DFT results

- clean NiAl(110), surface Al atom (bonded to 6 Ni and Al, and to 2 F of the adsorbate; 0.3 Å above the adsorbate-free surface's top heavy atom) beside reacted SF4 (split into S (on Al and Ni), 2 × F (on Al and Ni) and 2 × F (on Al)), surface concentration Γ = 1.08 nm⁻²: r²SCAN+rVV10 (remark: other products may be lower) shortest bond length Al-Ni 2.44 Å, longest bond length Al-Ni 2.80 Å, bond length Al-Al 2.74 Å, shortest bond length Al-F (to the adsorbate) 1.73 Å, longest bond length Al-F (to the adsorbate) 1.94 Å